Calculated properties

When unstrained BP (cubic, F-43m) is measured, the density is 2.97 g/cm³. Within DFT (PBEsol), c-boron phosphide (-1.5% (001) biaxial strain) is found to have a density of 3.074 g/cm³, a mean distance to the nearest neighbour of 1.943 Å, a shortest distance from B to its first shell of neighbours of 1.943 Å, a longest distance from B to its first shell of neighbours of 1.943 Å and a strain normal to the (001) plane of 0.699 %.